When Se3Te2 (Cc) (+1.2% biaxial strain in the (001) plane) is calculated with rev-vdW-DF2, the volume is 35.4 Å3/atom.